crystal, symmetry, case, functional, remark, result
aqueous-phase reaction in which H2O2 oxidizes the Si-H bond of a SiH(GeH3)(OH)-H cluster used to model SiGe, -, "with 3 extra water molecules treated explicitly, 1 mol L⁻¹ etchant, oxidation via a multistep mechanism", LC-ωPBE-D3(BJ)/SMD//B3LYP-D4, this method missed its lab check; the change with temperature is unreliable, "log₁₀(k_TST/s⁻¹) per bond (80 °C, [etchant] = 1 M) -10.3"
"InGaZnO4 (amorphous, surface OH: 6.9 nm⁻²)", -, "band of the antisymmetric Si-Cl stretch of Cl bonded to Si (3 modes per cell) at the reacting site before the step O-Si(SiCl3)Cl2* + H2O → O-Si(SiCl3)Cl(OH)* + HCl (earlier: Si2Cl6 binds at O-H and loses Cl as HCl; SiCl3 = trichlorosilyl), 1.2 nm² supercell", GGA-PBEsol, "one small patch, and a learned potential made the glass", mean bond length ⟨r⟩ of the stretching bonds 2.053 angstrom
amorphous gallium-zinc oxide (1:2 Ga:Zn), -, "Zn atom (bonded to 4 O; 2.50 Å from the defect) at interstitial H (charge -1; as a hydroxyl; nearest metals Ga at 2.4 Å, Zn at 2.5 Å, Zn at 2.5 Å, Zn at 2.7 Å and Zn at 2.7 Å)", HSE06 on r2SCAN geometries, "such values missed their lab check; a learned potential made the glass; metals trap two of the electrons, and in HSE06 such forms are almost never as stable as charge +1; includes a lasting rearrangement of the glass", ⁶⁷Zn C_Q 15.4 MHz
HF/H3O⁺-mediated cleavage of the W–N bond in aqueous solution (oxidised tungsten nitride surface modelled as a WO2(OH)-NHWO2OH cluster), -, "microsolvated by 3 additional H2O, c(preassociated etchant) = 1 mol/L, entering ligand first adds to the metal center", PBE0-D3(BJ)/SMD//B3LYP-D4, "this method missed its lab check; includes the metal's uptake of water; the metal may hold too few waters; forms with a further bridge, which can be much lower, were left out", "complexation free energy at 25 °C (reactant complex minus separated reactants) -18.4 kJ mol⁻¹; G(TS1) − G(separated reactants) for W–F bond formation with H transfer at 25 °C -8.6 kJ mol⁻¹; Gibbs free energy of the intermediate (bond intact, new non-water ligand on the metal) relative to the separated reactants at 25 °C -47.7 kJ mol⁻¹; G(TS2) − G(separated reactants) for the W–N bond-breaking step at 25 °C -20.5 kJ mol⁻¹; Gibbs free energy change from the separated reactants to the product complex at 25 °C -113.3 kJ mol⁻¹"
Si (silicon), -, substitutional cadmium impurity (Cd(Si)), DD-RSH-CAM, "unreliable, as a larger cell changes the relaxation energy greatly", "lattice reorganization energy λ (h⁺ capture, initial q = -1) 0.09 eV"
BH2(ads) on Br-precovered Mo(321) with an Br areal density of 6.3 × 10^14 cm⁻², -, 1.11 nm² surface supercell, rev-vdW-DF2, -, shortest B–Mo bond length between adsorbate and surface 2.26 angstrom; shortest H–Mo bond length between adsorbate and surface 1.94 angstrom; longest B–H bond in the adsorbed species 1.29 angstrom
H2 on Ru(10-15) with 2.4 Me-amd nm⁻² preadsorbed, -, "1.69 nm² cell, Me-amd: N,N'-dimethylacetamidinate", RPBE//rev-vdW-DF2, the same calculation in rev-vdW-DF2 missed its lab check on clean surfaces; an adsorbed state may be short-lived; it may split as it lands, ΔE_ads (negative for stable adsorption) -0.11 eV
"cerium-doped rutile GeO2 (P42/mnm), 4.17% Ge-site substitution, 1.5×10²¹ cm⁻³", -, "neutral dopant superlattice, lattice fixed at the undoped r2SCAN value, D2h site, without SOC", r2SCAN meta-GGA, "the same calculation in HSE06 missed its lab check; another form is close in energy, and other methods may prefer it; other states lie between the host-like edges", theoretical doping-induced change in the separation of the host-like conduction and valence band edges 0.265 eV
rhombohedral Bi2Te3, R-3m, interstitial W, r2SCAN+rVV10 with HSE06 band edges, a lower state may be missing; this method missed its lab check on levels, "zero-phonon line energy E_ZPL for capture of a hole by the defect with charge 0 0.65 eV; lattice reorganization energy λ (h⁺ capture, initial q = 0) 0.51 eV"
Nb at the Σ5 (210)[001] symmetric tilt grain boundary in fcc Ir, -, one solute atom per 0.83 nm², r2SCAN meta-GGA, this method missed its lab check, "E_seg,min (from a bulk Ir substitutional site, negative if bound) -0.20 eV"
Mg_i in amorphous W50Si20N30, -, "largest-void insertion with ionic relaxation, mean of the per-site values", r2SCAN meta-GGA, a learned potential made the glass, "net Bader charge on Mg at the saddle point of the lowest-barrier jump 1.66 e; atomic volume of Mg from Bader analysis, saddle point of the easiest hop 4.9 Å³; magnetic moment of Mg at the easiest hop's saddle 0 μ_B; shortest interatomic distance to Mg at the saddle point of the minimum-barrier jump 2.01 angstrom"
dissociation of adsorbed N2H4 into NH2NH* and H* on Rh(211) bearing 1.7 hexafluoroacetylacetonate per nm², -, "1.78 nm² cell, hfac: hexafluoroacetylacetonate", r2SCAN+rVV10//rev-vdW-DF2, "the same calculation in rev-vdW-DF2 missed its lab check on clean surfaces' barriers; the layer has a lower arrangement that the search missed; the barrier may be too high, as the path starts above the reactants' lowest state; the layer rearranges into a higher form than its reference, and a lower one may exist; the search may have missed a lower arrangement of the layer; any barrier to entering the layer is left out; the slab's lower magnetic state isn't used", "apparent activation barrier, referenced to the gas-phase reactant -1.21 eV"
a-GeSe2, -, "reaction Ge-Se + HCl → Ge-Cl + H-Se of one molecule with one Ge-Se bond, single typical site: bond length 2.35 Å, Ge under attack with 4 Se neighbors, departing Se with 2 Ge neighbors and a bond angle of 107°", transition-state theory on r2SCAN+rVV10, not checked against measurements; a learned potential made the glass; the highest of 2 saddles; no tunnelling or back reaction, "log10 prefactor (s⁻¹, incl. ZPE term, 900 °C) 13.0"
single C atom on a pristine freestanding h-BN monolayer, -, -, RPBE-D3(0) on r2SCAN+rVV10 geometries, "r2SCAN+rVV10 missed the one such barrier measured; bonds of the sheet break open; partly strain, at r2SCAN+rVV10's lattice constant", saddle-point energy for passage through the sheet relative to the isolated atom 0.51 eV
rhombohedral BaTiO3, R3m, La on Ba's site, HSE06 hybrid DFT, not converged with the cell's size; this method missed its lab check on levels, emission FWHM at room temperature for hole capture in charge state 0 0.71 eV
o-hafnium oxide, Pca2_1, "carbon–zirconium defect pair (C(O)–Zr(Hf)), charge -1, spin 1/2, on the O site with 4 Hf at a mean 2.18 Å, about C1 symmetry, nucleus: O with 3 Hf at 2.02 to 2.16 Å, 2.84 Å from the atom with the most spin", DD-PBE0 on HSE06 geometries, this charge is never the stable one; the electron may be partly the host's own, "¹⁷O hyperfine coupling (Axx + Ayy + Azz)/3 -6.29 MHz; axial component of the ¹⁷O hyperfine tensor, (A∥ − A_iso)/2 -2.80 MHz; quadrupolar coupling constant χ of oxygen-17 1.74 MHz; spin density integrated over the atom's Voronoi cell 0.016 electrons"
rutile germanium dioxide, P4_2/mnm, "nitrogen–vacancy defect pair (N(O)–V(O)), net charge +4, C1 with pseudo-Cs symmetry", PBEsol at r2SCAN's lattice, -, length of the defect's N-O bond 1.315 angstrom
Nb2N (diniobium nitride), P-31m, "interstitial chlorine (Cl(i)) diffusion, at the rate-limiting saddle point for three-dimensional migration, Cl adjacent to 5 Nb and 3 N, while at equilibrium Cl replaces one N and pushes it off its site", r2SCAN meta-GGA, -, lower local-mode energy ħω_⊥ of chlorine transverse to the path (frozen host) 54 meV; vibrational quantum of Cl for the higher of two modes orthogonal to the reaction coordinate (rigid host) 60 meV
α-alumina, -, "silicon-for-aluminum substitution (Si(Al)), total magnetic moment 0 μB for q = +1 and 1 μB for q = 0", HSE06 hybrid DFT, "one charge is never the lowest (negative U); from an extrapolated curve; such barriers missed their lab check, and real ones can be far lower", "classical barrier to electron trapping by the defect in charge state +1, from configuration-coordinate curves 0.45 eV; activation barrier for capture of an electron at charge +1, Marcus model 0.43 eV"
perovskite SrZrO3 with 2 Gd for Sr and 1 Sr vacancy in 8 formula units, -, "lowest arrangement found, stress-free, space group Pm", DD-PBE0 on r2SCAN+rVV10 geometries, not checked against measurements; 4f levels left out, theoretical E_gap 5.86 eV
gaseous FeBr2, -, name: iron dibromide, G0W0@ωB97X-D3(BJ)//ωB97X-D3(BJ), not checked against measurements, "EB of occupied level 1 (numbered from the HOMO, degenerate levels grouped) 10.5 eV; EB of occupied level 2 (numbered from the HOMO, degenerate levels grouped) 10.7 eV; EB of occupied level 3 (numbered from the HOMO, degenerate levels grouped) 11.0 eV; EB of occupied level 4 (numbered from the HOMO, degenerate levels grouped) 11.2 eV; EB of occupied level 5 (numbered from the HOMO, degenerate levels grouped) 11.3 eV; EB of occupied level 6 (numbered from the HOMO, degenerate levels grouped) 11.8 eV"
reaction NiH(tmeda)Cl* + H* → Ni(tmeda)Cl* + H2* on Al-terminated NiAl(100), -, tmeda: tetramethylethylenediamine, r2SCAN+rVV10//rev-vdW-DF2, the same calculation in rev-vdW-DF2 missed its lab check; the saddle has no imaginary mode on a rigid slab, Ea relative to separately adsorbed reactants 1.84 eV
Be on Ta's site in amorphous Ni50Ta50, -, mean over sites, r2SCAN meta-GGA, not checked against measurements; a learned potential made the glass; some hops differ from the host atom's; only 2 sites gave a value; sites were chosen for an easy hop of the host's atom, binding energy to a neighboring Ta vacancy (positive = attractive) -0.43 eV
amorphous 1:2:1 indium-gallium-zinc oxide, -, "O atom (bonded to 2 In and 1 Ga; 3.90 Å from the defect) at interstitial H (charge +1; as a hydroxyl; nearest metals Ga at 2.5 Å, Zn at 2.5 Å, Zn at 2.6 Å, In at 2.8 Å and Ga at 3.0 Å)", LAK on r2SCAN geometries, such values missed their lab check; a learned potential made the glass, ¹⁷O quadrupolar coupling constant C_Q 4.97 MHz
polar Pca2₁ HfO2 with cation-site fractions of 6.25% Mg and 6.25% W, -, "zero stress, single Hf28Mg2W2O64 SQS, homogeneous polarization switching via Pbcm, O ions crossing the cation planes", DFT-LDA, not checked against measurements, "polarisation switching barrier 149.1 meV per formula unit; energy offset of the reversed-polarization state from the starting state, without dopant migration 1.6 meV per formula unit; half the switched polarization along c 68.6 μC/cm2"
R3m InGaZnO4 with Sn substituted for 6.25% of the Zn atoms (7.7×10²⁰ cm⁻³), -, "Ga/Zn layer-ordered crystal, periodic neutral dopants, pristine r2SCAN cell, no SOC", r2SCAN meta-GGA, the same calculation in HSE06 missed its lab check; the Fermi level is uncertain, Fermi level with the valence band maximum set to zero 3.047 eV; blue shift of the absorption edge 1.325 eV
the reaction Si2H6* → SiH3SiH2* + H* on Si-terminated IrSi(011) (axes b < a < c) precovered with 7.6 Si per nm², -, 1.57 nm² cell, optB88-vdW//rev-vdW-DF2, the same calculation in rev-vdW-DF2 missed its lab check on clean surfaces' barriers; it binds differently on the clean surface, "transition-state destabilisation relative to the clean surface, both energies referenced to the gas (positive = less stable) -0.14 eV"
a parallel bilayer of CdI2 with its upper layer shifted 5/6 of the cell's long diagonal from AbC CaB stacking, -, "sites lettered from the bottom, anions in capitals, AbC AbC is at 1/3", r2SCAN+rVV10, not checked against measurements, E_rel (reference: AbC AbC stacking) 46.63 meV per unit cell; interlayer spacing d (between the facing atomic planes) 3.921 angstrom
hydroxyl-terminated hexagonal La2O3(0001) with a surface OH density of 10.0 nm⁻², -, "gain peak (mostly the symmetric C-H stretch of CH3 bonded to Si) in the infrared difference spectrum (after less before, reacting groups only, field normal to the surface, 20 cm-1 line width) of the step O-H* + SiMe3(NMe2) → O-SiMe3* + HNMe2, 1.2 nm² supercell", r2SCAN+rVV10, not checked against measurements; one of several forms of this termination; the product may have lower forms, "IR band strength gained per cell, quoted for a single line with the same peak height 1.7 km/mol"
CoSi2, Fm-3m, "H trapped at a vacancy of Si, H next to 1 Si and 2 Co", PBEsol on rescaled r2SCAN geometries, not checked against measurements, "Eb of interstitial H to the vacancy (no ZPE, Eb > 0 for attraction) 0.81 eV; vacancy trap binding energy for the hydrogen interstitial (attraction positive, r2SCAN ZPVE included) 0.86 eV"
bare rutile TiO2(110), -, "ligand transfer O* + MoF6 → O-MoF5* + F*, which hands F to a top Ti atom (originally bonded to 5 O), 1.15 nm² cell", r2SCAN+rVV10, sensitive to the slab's thickness, "F-Ti separation at the saddle point (bond formed in the reaction) 2.22 angstrom; Mo-O separation at the saddle point (bond formed in the reaction) 3.00 angstrom; Mo-F separation at the saddle point (bond broken in the reaction) 1.91 angstrom; ω_imag at the TS, lower bound on its absolute value 35 cm⁻¹"
amorphous 2:3:1 indium-gallium-zinc oxide, -, "O atom (bonded to 1 In and 2 Ga at 1.82 to 2.22 Å), pristine structure from quench run 3", LAK on r2SCAN geometries, such values missed their lab check; a learned potential made the glass, ¹⁷O quadrupolar coupling constant C_Q 4.70 MHz